| Formula | Functional | Remark | Activation energy for passing through the sheet from above, starting from the landing site [eV] |
|---|---|---|---|
| one tungsten atom on an unsupported 1H-MoS2 monolayer with two neighbouring sulfur vacancies on the upper side | rev-vdW-DF2 on r2SCAN+rVV10 geometries | not checked against measurements; from below, a trap on the path costs more to leave; assumes that the spin changes freely; leaving the opening costs more | 2.94 |